Mn2AuZn (space group P4/mmm) was studied in GGA-PBE (remark: doubtful: it includes the strain energy of another functional's geometry), where its formation energy from the elements equals 0.01 eV atom⁻¹.

monoclinic ordered Ga0.5In0.5CuO2 (space group C2/m) was studied in GGA-PBEsol, where its formation energy from the elements equals -1.27 eV atom⁻¹.

Within AM05, LaScO3 (space group P3m1) is found to have a formation energy from the elements of -3.30 eV atom⁻¹.

Within LDA, GaAlAsSb (space group I212121) is found to have a formation energy from the elements of -0.28 eV atom⁻¹.